DFT results

Within HSE, the (110) surface of KCuH2 [C2/m] (8.3 Å film) (remark: doubtful: it includes the strain energy of another functional's geometry) is found to have a surface energy of 0.34 J m⁻².
Within HSE12s, the (100) orthorhombic Zr₃SiO surface [Cmcm] (7.0 Å film) is found to have a calculated E_gap of 0.00 eV.